{"formula": "hexagonal TlSbO₃", "sg": "P6₃22", "xc": "HSE06", "calculated minimum direct energy gap [eV]": 3.26}